## BaH2I (Fmmm)
r2SCAN+rVV10 results
mean Bader effective charge Q_B of Ba: 1.47 e
mean Bader effective charge Q_B of H: -0.36 e
mean Bader effective charge Q_B of I: -0.74 e

## Sn₂AuSr (P2₁/m)
DFT (r2SCAN) results
perceptual lightness L*: 74
a* coordinate in CIELAB color space: 3
CIELAB yellow-blue coordinate b*: -2
C* value in CIELAB color space: 3

## VBiBa₂O₆ (Cmc2₁)
DFT (r2SCAN) results
Bi quadrupolar coupling constant C_Q (absolute value): 316 MHz
maximum bismuth nuclear quadrupole resonance (NQR) frequency: 51.5 MHz
main component V_zz of the EFG tensor at V: -2.73 ×10²¹ V/m²
asymmetry parameter of the electric field gradient at V: 0.64
V quadrupolar coupling constant C_Q (absolute value): 3.43 MHz
maximum vanadium nuclear quadrupole resonance (NQR) frequency: 0.704 MHz

## VSr₂BaF₈ (P2/m)
r2SCAN+U results
energy above the ground-state hull: 83 meV atom⁻¹
ρ: 4.48 g/cm³